Formula, System, Method, Remark, Result
"hydroxylated α-Al2O3(0001), with 15.3 bridging OH per nm²", "F atom (bonded to Mo; accepting an H bond from O; one of 5 alike) of intact adsorbed MoF6, coverage 0.73 per nm²", HSE06 ΔSCF on r²SCAN+rVV10 geometries, "not checked against measurements; a bond of the surface opens; less sure, as electrons probably drifted into a level that the hole pulls down", core-level F 1s binding-energy shift (relative to F bonded to Mo in gaseous MoF6) -4.28 eV
rutile titania, "O-site F next to O-site F (F_O–F_O), charge +2, atom: F with 3 Ti at 2.11 Å and 3 O at 2.54 to 2.74 Å, part of the defect", HSE06 ΔSCF on r²SCAN geometries, "such values missed their lab check, which had only other elements", core-level F 1s binding-energy shift (relative to F on O's site at charge +1) -0.03 eV